{"compound": "bare TiN(100) vs. amorphous SiO2 (4.1 OH nm⁻²)", "system": "initial uptake of (2,4-dimethylpentadienyl)(ethylcyclopentadienyl)ruthenium after the inhibitor pyridine (100 Pa; a layer with a one-molecule gap in each cell wherever it stays), at 10 Pa precursor", "method": "transition-state theory on optB88-vdW//r2SCAN+rVV10 (no better than guessing on published processes)", "remark": "r2SCAN+rVV10 missed its lab check on sticking probabilities; first steps on ideal surfaces, not a film's selectivity; one patch of a glass that a learned potential made; the limits are for a further step that takes 1 s or no time; the slab has a lower form; this approach missed its lab check on selectivity; uptake on SiO2 is rough; uptake on TiN(100) may be too low", "lower limit of log10 of the uptake rate on TiN(100) over that on SiO2 at 150 °C": -69.3, "upper limit of log10 of the uptake rate on TiN(100) over that on SiO2 at 150 °C": -65.0}